Simulation summary

| Formula | Symmetry | Method | Remark | Highest Γ-point phonon frequency [1/cm] |
|---|---|---|---|---|
| LaAlIrO6 | P-31c | r2SCAN | without LO-TO splitting | 748 |